DFT results

Mg-Ag-Ga-Al compound Mg3Ag2Ga4Al2 (space group P-3m1, No. 164), neutral Ga monovacancy (10-fold site), 44-site supercell by hybrid DFT (HSE06) => density of electronic states g(E) within roughly 0.4 eV on either side of the Fermi level 0.219 states/eV per atom